cubic BiSb in Fm-3m by GGA-PBEsol (remark: doubtful) -> density of states within about 0.2 eV of the Fermi energy 0.239 states/eV per atom